First-principles data

At the GGA-PBEsol level, Li substituting for Pd (site 5 of 7) in Pd13Ag3 in Amm2 (sublattice concentration 1/26) shows an average DOS within approximately ±0.4 eV of the Fermi level of 1.327 states/eV per atom.
According to r²SCAN+rVV10, LaPt4Ag in F-43m has an average DOS within approximately ±0.4 eV of the Fermi level of 0.556 states/eV per atom.
At the mBEEF level, a neutral Te vacancy (next to 2 Ti and 1 Zr) in a sheet of Ti2ZrMoTe8 (24-atom simulation cell) (remark: not the ground state) shows an average DOS within approximately ±0.4 eV of the Fermi level of 0.284 states/eV per atom, a spin polarization P close to the Fermi level of 34.30 %, a net spin magnetisation per cell of 6.105 Bohr magnetons and a largest local magnetic moment (spin contribution) of 2.106 Bohr magnetons.
At the GGA-PBEsol level, a neutral O vacancy in fluorite UO2 (24-atom simulation cell) (remark: doubtful) shows an average DOS within approximately ±0.4 eV of the Fermi level of 1.595 states/eV per atom and a spin polarization P close to the Fermi level of 76.95 %.